First-principles data

Within HSE, S3TeZn4 (space group No. 160) is found to have a volume per atom of 22.1 Å^3/atom.
BaZnSbF (space group P4/nmm) was studied in r²SCAN, where its r2SCAN electron-phonon coupling constant λ at a doping of 0.1 holes per atom equals 0.69, its ω_log (r2SCAN, 0.1 holes/atom) equals 6.4 meV, its r2SCAN superconducting transition temperature from anisotropic theory with 0.1 holes per atom equals 2.7 K and its superconducting critical temperature T_c at a hole concentration of 0.1 per atom in r2SCAN equals 2.2 K.